Calculated properties

Compound  System  Method  Remark  Result
freestanding (101)-oriented tetragonal Hf0.5Zr0.5O2 (P42/nmc) thin film with a thickness of 6 cation layers  Miller indices for a 3.6 × 3.6 × 5.2 Å cell, alternating Hf and Zr planes, unpassivated, 2 Dy_Hf + 1 V_O per 45 Å² cell, dopants in the surface cation layer  LDA on r2SCAN+rVV10 geometries  not checked against measurements; the doped film is only metastable  solution energy per Dy, taking up bixbyite Dy2O3 and giving off monoclinic HfO2 -0.813 eV per Dy; ΔE_vac(doped) − ΔE_vac(undoped) with ΔE_vac taken as dopant-side face minus far face -0.14 eV
Pca2_1 ZrO2 (100) slab in vacuum (6 cation layers)  polar axis c, 1×2 cell, bare, 2 Dy for Zr and 1 O vacancy per 51 Å² cell, dopants in the middle layers  r2SCAN+rVV10  not checked against measurements; the doped film is only metastable; includes a rearrangement of a face  solution energy per Dy, taking up bixbyite Dy2O3 and giving off monoclinic ZrO2 0.628 eV per Dy; absolute change in vacuum-level offset upon doping 0.32 eV
M-phase (P21/c) HfO2 (001) film with 6 layers of metal ions and vacuum on both sides  2×1 surface cell, unpassivated surfaces, 2 Dy_Hf and 1 V_O per 53 Å² supercell, dopants in the first (outermost) cation layer  r2SCAN+rVV10  not checked against measurements  solution energy per Dy, taking up bixbyite Dy2O3 and giving off monoclinic HfO2 -0.295 eV per Dy; ΔE_vac(doped) − ΔE_vac(undoped) with ΔE_vac taken as dopant-side face minus far face -0.65 eV